sapphire (aluminium oxide), Cu hopping between interstitial positions, path: the lowest for long-range travel, charge +2 by hybrid DFT (HSE06) (remark: the supercell may bias an open shell's anisotropy; not checked against measurements) → lowest principal value of the elastic dipole difference, saddle point minus orientation-averaged ground state (positive = expansive) 1.7 eV, second-largest eigenvalue of the migration dipole tensor P$_{sad}$ − ⟨P$_{gs}$⟩, ground state averaged over its orientations, positive sign for dilation 5.7 eV, largest eigenvalue of ΔP$_{ij}$ = P$_{ij}$(saddle) − ⟨P$_{ij}$(ground state)⟩ averaged over orientations (positive for lattice expansion) 15.2 eV
MnP-type NiSi (Pnma), Sn migration by the vacancy mechanism, path: the lowest for long-range travel along one line, on Ni's site, paired with a vacancy of Ni by DFT (r2SCAN) (remark: a rival form or path lies close; not checked against measurements) → lowest principal value of the elastic dipole difference, saddle point minus orientation-averaged ground state (positive = expansive) -1.4 eV, second-largest eigenvalue of the migration dipole tensor P$_{sad}$ − ⟨P$_{gs}$⟩, ground state averaged over its orientations, positive sign for dilation 4.4 eV, largest eigenvalue of ΔP$_{ij}$ = P$_{ij}$(saddle) − ⟨P$_{ij}$(ground state)⟩ averaged over orientations (positive for lattice expansion) 13.3 eV
zinc-blende Si$_{0.5}$Ge$_{0.5}$, F hopping between interstitial positions, an ordered alloy, path: the lowest for long-range travel, charge -1 by DFT (r2SCAN) (remark: not checked against measurements) → lowest principal value of the elastic dipole difference, saddle point minus orientation-averaged ground state (positive = expansive) -6.5 eV, second-largest eigenvalue of the migration dipole tensor P$_{sad}$ − ⟨P$_{gs}$⟩, ground state averaged over its orientations, positive sign for dilation -0.8 eV, largest eigenvalue of ΔP$_{ij}$ = P$_{ij}$(saddle) − ⟨P$_{ij}$(ground state)⟩ averaged over orientations (positive for lattice expansion) 9.1 eV
Ni (nickel) (Fm$\bar{3}$m, cubic), H hopping between interstitial positions, path: the lowest for long-range travel by DFT (PBEsol) (remark: the same calculation in RPBE missed its lab check) → lowest principal value of the elastic dipole difference, saddle point minus orientation-averaged ground state (positive = expansive) -0.9 eV, second-largest eigenvalue of the migration dipole tensor P$_{sad}$ − ⟨P$_{gs}$⟩, ground state averaged over its orientations, positive sign for dilation 2.7 eV, largest eigenvalue of ΔP$_{ij}$ = P$_{ij}$(saddle) − ⟨P$_{ij}$(ground state)⟩ averaged over orientations (positive for lattice expansion) 2.7 eV
hexagonal close-packed titanium, N hopping between interstitial positions, path: the lowest for long-range travel by DFT (PBEsol) (remark: this method missed its lab check) → lowest principal value of the elastic dipole difference, saddle point minus orientation-averaged ground state (positive = expansive) -5.1 eV, second-largest eigenvalue of the migration dipole tensor P$_{sad}$ − ⟨P$_{gs}$⟩, ground state averaged over its orientations, positive sign for dilation -1.5 eV, largest eigenvalue of ΔP$_{ij}$ = P$_{ij}$(saddle) − ⟨P$_{ij}$(ground state)⟩ averaged over orientations (positive for lattice expansion) 7.6 eV
C54 TiSi2 (Fddd), Cr migration by the vacancy mechanism, path: the lowest for long-range travel along one line, on Ti's site, paired with a vacancy of Ti by DFT (r2SCAN) (remark: a rival form or path lies close; not checked against measurements) → lowest principal value of the elastic dipole difference, saddle point minus orientation-averaged ground state (positive = expansive) -1.9 eV, second-largest eigenvalue of the migration dipole tensor P$_{sad}$ − ⟨P$_{gs}$⟩, ground state averaged over its orientations, positive sign for dilation 10.1 eV, largest eigenvalue of ΔP$_{ij}$ = P$_{ij}$(saddle) − ⟨P$_{ij}$(ground state)⟩ averaged over orientations (positive for lattice expansion) 18.0 eV
monoclinic gallia, F–vacancy pair moving on the O sublattice, path: the lowest for long-range travel along one line, charge +1 by hybrid DFT (HSE06) (remark: a rival form or path lies close; not checked against measurements) → lowest principal value of the elastic dipole difference, saddle point minus orientation-averaged ground state (positive = expansive) -5.5 eV, second-largest eigenvalue of the migration dipole tensor P$_{sad}$ − ⟨P$_{gs}$⟩, ground state averaged over its orientations, positive sign for dilation 5.8 eV, largest eigenvalue of ΔP$_{ij}$ = P$_{ij}$(saddle) − ⟨P$_{ij}$(ground state)⟩ averaged over orientations (positive for lattice expansion) 18.7 eV
HfZrO4 (Pc), C migration by the interstitial mechanism, an ordered alloy, path: the lowest for long-range travel along one line, charge +4 by hybrid DFT (HSE06) (remark: a rival form or path lies close; not checked against measurements) → lowest principal value of the elastic dipole difference, saddle point minus orientation-averaged ground state (positive = expansive) -10.1 eV, second-largest eigenvalue of the migration dipole tensor P$_{sad}$ − ⟨P$_{gs}$⟩, ground state averaged over its orientations, positive sign for dilation -8.1 eV, largest eigenvalue of ΔP$_{ij}$ = P$_{ij}$(saddle) − ⟨P$_{ij}$(ground state)⟩ averaged over orientations (positive for lattice expansion) 6.1 eV